| compound | space group | system | theory | remark | result |
|---|---|---|---|---|---|
| polar o-ZrO2 co-doped on the cation sublattice with Ge (3.12%) and Sn (3.12%) | - | no applied stress, one SQS realization with cell contents Zr30GeSnO64 | HSE06 on r2SCAN+rVV10 geometries | not checked against measurements | calculated VBM–CBM gap (counting any defect levels) 5.31 eV |
| zinc-blende GaAs | F-43m | Be on Ga's site, charge -1 | HSE06 (partly with r2SCAN force constants) + T-matrix | not checked against measurements; the defect's scattering is probably a little low; a charged defect's resonance can depend on the cell's size | lowest resonant phonon-scattering frequency, sharp or broad, from the scattering phase shifts 3.6 THz |
| AlN(0001) with a 3:4 ratio of adsorbed F to top-layer Al | - | O atom (bonded to C) of intact adsorbed CO, surface coverage 1.00 nm⁻² | PBEsol ΔSCF on r2SCAN+rVV10 geometries | its lab check passed, but had no case like this; the slab has an unscreened polarization field; the slab's own field lowers the top's lines by roughly 0.55 eV against the substrate's; a bond of the surface opens; less sure, as electrons probably drifted into a level that the hole pulls down | binding energy Eb of the oxygen 1s level with respect to the vacuum level of the surface without adsorbates (calibrated to one measured line) 541.49 eV |
| C out-diffusion at the (111) face of ferromagnetic nickel | - | 2.1 C atoms/nm², from the lowest-energy site at a depth of 2.15–4.3 Å to the lowest-energy site within 2.15 Å below the surface | BEEF-vdW on rescaled rev-vdW-DF2 geometries | the same calculation in rev-vdW-DF2 missed its lab check | energy barrier for the entire pathway, neglecting zero-point vibrational energy 1.81 eV |
| Bi at the Cu(111)/Ti(0001) coincidence interface | - | most compressed Cu site substituted, 0.66 nm² of interface per solute atom, supercell of 4:3 surface unit cells, rotated 30°, strain on Ti -0.6% and -0.6% | DFT (r2SCAN) | not checked against measurements; an idealized interface, with no sites tried inside the Ti | segregation energy ΔE_seg from a bulk Cu substitutional site (negative if bound) -0.16 eV |
| Pd | #225 | point defect I_i, at 1 bar I2, assuming no compound formation | DFT (r2SCAN) | not checked against measurements; run without spin, though r2SCAN would give the crystal moments; the small cell strains the interstitial, raising its energy | log10 of the equilibrium concentration of dissolved I in atoms per host atom at 100 °C -61.1; log10 of the equilibrium concentration of dissolved I in atoms per host atom at 400 °C -35.7; log10 of the equilibrium concentration of dissolved I in atoms per host atom at 800 °C -23.9 |
| tetragonal (P42/nmc) Hf0.25Zr0.75O2 with Sc on 12.5% of the cation sites and compensating vacancies on 3.12% of the O sites | - | stress-free, one quasi-random Zr21Hf7Sc4O62 cell | r2SCAN+rVV10 | this method missed its lab check | energy relative to the polar orthorhombic Pca2_1 phase -3.7 meV per formula unit |
| α-cristobalite SiO2(101) with 4.9 single silanols per nm² | - | reaction O-SiH2(NEt2)* + O3 → O-SiH2(NEtCHMe-OOOH)* (oxidant's insertion; following O-H* + SiH2(NEt2)2 → O-SiH2(NEt2)* + HNEt2; the grafted Si is bonded to one O of the surface), 1.63 nm² cell | transition-state theory on HSE06-D3(BJ)//r2SCAN+rVV10 | not checked against measurements; one determinant describes ozone poorly; other bonds change too | log10 of the rate in s⁻¹ per unoccupied site for gas-phase reactant at 1 Torr crossing the barrier at 100 °C 0.2; log10 of the rate in s⁻¹ per unoccupied site for gas-phase reactant at 1 Torr crossing the barrier at 200 °C 0.4; log10 of the rate in s⁻¹ per unoccupied site for gas-phase reactant at 1 Torr crossing the barrier at 300 °C 0.5; log10 of the rate in s⁻¹ per unoccupied site for gas-phase reactant at 1 Torr crossing the barrier at 400 °C 0.7 |
| amorphous HfO2/amorphous In3GaZn2O8 heterostructure | - | O atom (bonded to 4 Hf at 2.21 to 2.32 Å; 2.9 Å from the defect's centre; 3.2 Å into the amorphous HfO2 from the interface) at an O vacancy (charge +2; 0.4 Å into the amorphous HfO2 from the interface) in a stack | HSE06 ΔSCF | atoms' shifts narrowly missed their lab check; one small model of the interface; includes a wider rearrangement of the stack; atoms move off their sites | change in the same atom's O 1s binding energy on introducing the defect 0.32 eV |
| Mo(CO)6* on rutile TiO2(110) fluorinated with 5.2 on-top and 5.2 bridging F per nm² | - | adsorbed as the whole molecule, 0.87 per square nanometre | HSE06-D3//r2SCAN+rVV10 | not checked against measurements; the gap nearly closes, so it's sensitive to the cell and method; depends on the slab's thickness; the surface is metastable, as it has a lower form | adsorption energy (negative if bound) -0.59 eV |
| hydroxyl-covered (0001) face of hexagonal La2O3 with an areal density of 10.0 OH nm⁻² | - | reaction OH* + H2O2 → OOH* + H2O (surface group's replacement), surface supercell of 1.20 nm² | rev-vdW-DF2//r2SCAN+rVV10 | not checked against measurements | reactant adsorption energy (negative if bound) -1.17 eV; best-site reaction energy including product desorption, from separated reactants to separated products (best of the sites found) -0.59 eV |
| fluorinated m-HfO2(-111) at a coverage of 18.3 F atoms nm⁻² | - | Si atom (bonded to 3 H and Si; 1.5 Å above the adsorbate-free surface's top heavy atom) of intact adsorbed Si2H6, surface coverage 0.76 nm⁻² | PBEsol ΔSCF on r2SCAN+rVV10 geometries | not checked against measurements; the surface is metastable, as it has a lower form | ΔBE(Si 2p3/2) vs. Si bonded to 3 H and Si in Si2H6(g) -0.04 eV |
| the gas-phase ligand exchange MoO2(acac)2 + AlCl3 → MoO2(acac)Cl + Al(acac)Cl2 | - | acac: acetylacetonate | ωB97M-V//ωB97X-D3(BJ) | not checked against measurements | ΔrH(298 K) -120.0 kJ mol⁻¹; free enthalpy of reaction ΔrG at 100 °C and 1 bar -125.9 kJ mol⁻¹; free enthalpy of reaction ΔrG at 200 °C and 1 bar -127.3 kJ mol⁻¹; free enthalpy of reaction ΔrG at 300 °C and 1 bar -128.7 kJ mol⁻¹; free enthalpy of reaction ΔrG at 400 °C and 1 bar -130.1 kJ mol⁻¹ |
| Mo(NH3)(PF3)4 adsorbed on Mo/N-terminated β-Mo2N(001) | - | - | RPBE//rev-vdW-DF2 | the same calculation in rev-vdW-DF2 missed its lab check; some starts fell apart, so it may be short-lived | formation energy E_f with respect to solid molybdenum and gaseous HF, PH3, NH3 and H2 -5.15 eV |
| sapphire (Al2O3) | - | point defect Co_Al, charge -2, spin 1, about C3 symmetry, nucleus: O with 4 Al at 1.81 to 2.08 Å, 4.23 Å from the atom with the most spin, mean of 3 alike | DD-PBE0 on HSE06 geometries | - | isotropic part of the ¹⁷O hyperfine tensor -0.81 MHz; ¹⁷O dipolar hyperfine coupling T (A∥ = a_iso + 2T) -0.17 MHz; N↑ − N↓ in the atom's Voronoi cell 0.001 electrons |
| Al(CH3CH(CH2)CH3)3 adsorbed on Al/Sc-terminated Al3Sc(111) precovered with 2.5 CH3CH(CH2)CH3 per nm² | - | A = 2.03 nm² | r2SCAN+rVV10//rev-vdW-DF2 | the same calculation in rev-vdW-DF2 missed its lab check on clean surfaces | adsorption energy E_ads (negative = bound) -1.25 eV; shift in adsorption energy vs. the clean surface (positive if weaker) 0.34 eV |
| Ga-Zn-O in the amorphous phase (Ga:Zn at. ratio 1:1) | - | O atom (bonded to 1 Ga and 2 Zn; 2.82 Å from the defect) at an O vacancy holding two H (charge 0; as two H on metals; the missing O was bonded to 2 Ga and 1 Zn; nearest metals Ga at 1.7 Å, Ga at 2.9 Å, Ga at 3.1 Å, Zn at 3.6 Å and Ga at 3.7 Å) | LAK on r2SCAN geometries | such values missed their lab check; a learned potential made the glass; includes a lasting rearrangement of the glass | ¹⁷O C_Q 4.90 MHz |
| fluorinated β-Ga2O3(010) with 11.6×10¹⁴ F/cm² | - | ligand transfer F* + PCl3 → Cl* + PFCl2, which hands Cl to a top Ga atom (originally bonded to 3 F and 2 O), cell area 1.37 nm² | transition-state theory on r2SCAN+rVV10 | this method missed its lab check on barriers; the surface is metastable, as it has a lower form | base-10 logarithm of the forward rate per unoccupied site in s⁻¹, from the gas at 1 Torr, 150 °C 3.4; base-10 logarithm of the forward rate per unoccupied site in s⁻¹, from the gas at 1 Torr, 250 °C 3.0; base-10 logarithm of the forward rate per unoccupied site in s⁻¹, from the gas at 1 Torr, 350 °C 2.7; log10 of the first-order rate constant in s⁻¹ for reaction of the adsorbed reactant at 150 °C 5.7; log10 of the first-order rate constant in s⁻¹ for reaction of the adsorbed reactant at 250 °C 7.0; log10 of the first-order rate constant in s⁻¹ for reaction of the adsorbed reactant at 350 °C 7.9 |
| second transition state in the aqueous cleavage of the Si-O bond of Si(CH3)(OH)2-OSi(OH)3 (a cluster model of a low-k organosilicate) by HO2⁻ (keeping its O-O bond) | - | 3 further explicit waters, etchant at 1 mol/L, associative path; at this point: Si-O breaks and H transfer | ωB97M-V/SMD//B3LYP-D4 | - | Wiberg bond index of the Si–O bond to the leaving group 0.21; IAO partial charge of the central Si 1.78 e; partial charge on the leaving oxygen from intrinsic atomic orbital analysis -1.05 e |
| the aqueous cleavage of the Si-H bond of Si(SiH3)3-H (a cluster model of silicon) by F⁻ | - | 2 further explicit waters, etchant at 1 mol/L, associative path | r2SCAN-D4/SMD//B3LYP-D4 | this method missed its lab check; the change with temperature is unreliable | log10 of the per-bond transition state theory rate in s⁻¹ at 80 °C in 1 M etchant -2.0 |
| ordered Hf0.5Zr0.5O2 | #7 | point defect Cr_Hf, polar orthorhombic phase, Hf and Zr in alternate (001) planes, charge +1, spin 1/2, about C1 symmetry, nucleus: O with 2 Zr at 2.12 to 2.39 Å, 1 Cr at 2.13 Å and 1 Hf at 2.26 Å, 2.13 Å from the atom with the most spin | PBEsol on HSE06 geometries | may be spin-contaminated | isotropic part of the ¹⁷O hyperfine tensor 1.72 MHz; ¹⁷O dipolar hyperfine coupling T (A∥ = a_iso + 2T) 2.03 MHz; ¹⁷O quadrupole coupling constant -2.15 MHz; N↑ − N↓ in the atom's Voronoi cell 0.006 electrons |
| gaseous SeBr | - | name: selenium monobromide | binary-encounter-Bethe (BEB) theory on Hartree-Fock orbitals with an ωB97M-V threshold | this method missed its lab check | peak electron-impact TICS 8.09 Å² |
| diamond cubic Si | - | Va_Si–Te_Si center, charge 0, spin 1, about C3v symmetry, nucleus: Si with 4 Si at 2.36 to 2.37 Å, 3.97 Å from the atom with the most spin, mean of 6 alike | DD-PBE0 on HSE06 geometries | the ground state is unsure; the isotropic part lacks core polarization | ²⁹Si Fermi contact term -10.4 MHz; silicon-29 dipolar hyperfine coupling constant (A∥ − A_iso)/2 -2.08 MHz |
| TiN | #225 | free-standing (100) slab, 1.06 nm thick,, 5 layers of atoms, upper face decorated with ordered hydrogen adatoms at an areal density of 5.6 nm⁻² | PBEsol on rescaled r2SCAN geometries | this method missed its lab check on elements' work functions | WF (avg. of top and bottom faces) 4.23 eV |
| In-Zn-O in the amorphous phase (In:Zn at. ratio 1:3) | - | O atom (bonded to 4 Zn at 1.90 to 2.05 Å), defect-free quenched configuration #5 | r2SCAN with semicore states | such values missed their lab check; a learned potential made the glass | ¹⁷O C_Q -1.47 MHz |
| SiC | #186 | 6H, tensile loading ∥ [0001], uniaxial stress state | DFT (r2SCAN) | - | strain perpendicular to both the pulling direction and [2-1-10] at 1% axial extension -0.1 %; strain perpendicular to both the pulling direction and [2-1-10] at 2.5% axial extension -0.2 %; strain perpendicular to both the pulling direction and [2-1-10] at 5% axial extension -0.3 %; strain perpendicular to both the pulling direction and [2-1-10] at 7.5% axial extension -0.4 %; strain perpendicular to both the pulling direction and [2-1-10] at 10% axial extension -0.4 %; strain perpendicular to both the pulling direction and [2-1-10] at 12.5% axial extension -0.4 % |
| ZnInGaO4 | #160 | point defect Cr_In, ordered structure, neutral charge state, 3 unpaired electrons, defect concentration 1×10²⁰ cm⁻³ | HSE06 (partly with r2SCAN force constants) + T-matrix and Boltzmann transport | the same calculation in r2SCAN missed its lab check; leaves out scattering by the defect's spin or reorientation; the real, disordered material conducts heat much less well | lattice thermal conductivity along the c axis at 300 K 17.1 W/m·K |
| α-phase Ga2O3 (R-3c) where Ti occupies 1.56% of the Ga sites, dopant density 6.5 × 10²⁰ cm⁻³ | - | periodic charge-neutral dopants, lattice of the undoped crystal from r2SCAN, site point group 1, no spin-orbit coupling | DFT (r2SCAN) | not checked against measurements; another form is close in energy, and other methods may prefer it; dopant states pin the Fermi level, so the carrier count is an estimate | EF − EC (rigid-band approximation, undoped host at the same electron concentration) 0.253 eV; Fermi-level DOS of the undoped crystal in the rigid-band approximation (RBA) at the same electron density n 5e+20 per eV per cm³ |
| tetragonal perovskite BaTiO3 | - | point defect Pd_Ti, optimal growth conditions for doping, Pd at -0.08 eV and Ti at -8.63 eV on a chemical-potential scale where the pure elements are 0 | r2SCAN with HSE06 band edges | the perfect host is probably unstable at 0 K; not checked against measurements | defect formation energy at the valence band maximum (q = 0) 0.52 eV; defect formation energy at the valence band maximum (q = -1) 2.31 eV; defect formation energy at the valence band maximum (q = -2) 4.36 eV; formation energy with the Fermi level at midgap 0.52 eV |
| wurtzite GaN | - | Va_N–Ca_Ga center, charge +1, spin 1/2, about Cs symmetry, nucleus: Ga with 3 N at 1.88 to 1.90 Å, with the most spin, mean of 2 alike | DD-PBE0 on HSE06 geometries | - | e²qQ/h for ⁶⁹Ga 77.3 MHz; N↑ − N↓ in the atom's Voronoi cell 0.183 electrons |
| the reaction Mo((CH3)3CN)2(N(CH3)2)2* + O* → Mo((CH3)3CN)2(CH3NCH2)(N(CH3)2)* + OH* on Mo(321) precovered with 7.8 O per nm² | - | 1.67 nm² cell | harmonic transition-state theory on r2SCAN+rVV10//rev-vdW-DF2 | the same calculation in rev-vdW-DF2 missed its lab check on clean surfaces' barriers; the layer rearranges into a higher form than its reference, and a lower one may exist; it may split as it lands; may be too fast, as any rise to the separated fragments isn't counted | log10 of the forward rate constant in site⁻¹ s⁻¹ at 200 °C and unit coverages -6.9; log10 of the forward rate constant in site⁻¹ s⁻¹ at 300 °C and unit coverages -3.4; log10 of the forward rate constant in site⁻¹ s⁻¹ at 400 °C and unit coverages -0.9 |
| ZnO | - | Tc on the Zn site, charge +2, spin 1/2, about Cs symmetry, nucleus: Tc with 5 O at 1.84 to 2.15 Å, part of the defect and with the most spin | r2SCAN on HSE06 geometries | transition-metal guests' couplings missed their lab check; the ground state is unsure; the orbital term is left out, and may be large | ⁹⁹Tc Fermi-contact hyperfine constant -338 MHz; ⁹⁹Tc dipolar hyperfine constant b (A∥ = a + 2b) -122 MHz |